First-principles data

Task: estimate the PET-MAD-S 1.6+D3(BJ) (machine-learned potential) result for In3Se2S in Cm.
Answer: lowest optical phonon at the zone centre (negative if imaginary) 37.86 cm⁻¹

Q: What does PET-MAD-S 1.6 (machine-learned potential) give for Zr2NbCN2 in Imm2?
A: The lowest optical phonon at the zone centre (negative if imaginary) is 146.3 cm⁻¹.

Task: estimate the PET-MAD-S 1.6+D3(BJ) (machine-learned potential) result for Ru2GaP in P21.
Answer: lowest optical phonon at the zone centre (negative if imaginary) 122.6 cm⁻¹

Q: What does MEAM (force field) give for FePd3 in Pmmm?
A: The lowest optical phonon at the zone centre (negative if imaginary) is 101.9 cm⁻¹.

Q: What does MEAM (force field) give for Mn2Fe3 in C2/m?
A: The lowest optical phonon at the zone centre (negative if imaginary) is 187.5 cm⁻¹.

Task: estimate the MACE-MPA-0 (machine-learned potential) result for Ru2PAs in Pmc21.
Answer: lowest optical phonon at the zone centre (negative if imaginary) 87.81 cm⁻¹

Q: What does GGA-PBE give for tungsten aluminum nitride (WAlN2) in P3m1?
A: The lowest optical phonon at the zone centre (negative if imaginary) is 173.4 cm⁻¹.

Task: estimate the GGA-PBEsol result for gallium vanadium germanide (GaVGe2) in P3m1.
Answer: lowest optical phonon at the zone centre (negative if imaginary) -36.68 cm⁻¹

Q: What does GGA-PBE give for IrCoGeSi in P2_1?
A: The lowest optical phonon at the zone centre (negative if imaginary) is 60.78 cm⁻¹.

Q: What does MACE-MPA-0 (machine-learned potential) give for ordered Hf0.5Zr0.5N in P4/mmm?
A: The lowest optical phonon at the zone centre (negative if imaginary) is 113.8 cm⁻¹.

Q: What does MACE-MPA-0 (machine-learned potential) give for scandium orthotantalate in I4_1md?
A: The lowest optical phonon at the zone centre (negative if imaginary) is 99.75 cm⁻¹.

Q: What does PET-OMat-S+D3(BJ) (machine-learned potential) give for MgZnSe2 in P3m1?
A: The lowest optical phonon at the zone centre (negative if imaginary) is 49.09 cm⁻¹.